DFT results

o-HfO2 (Pca21, #29), Ta at the Hf position, charge 0, spin 1/2, about C1 symmetry, nucleus: Hf with 7 O at 2.04 to 2.23 Å, 3.5 Å from the atom with the most spin by HSE06 (remark: hardly checked against measurements for such a metal; the electron may be partly the host's own; the isotropic part lacks core polarization) → Hf-177 isotropic HFCC 7.95 MHz, axial part (A∥ − A_iso)/2 of the ¹⁷⁷Hf hyperfine tensor 0.27 MHz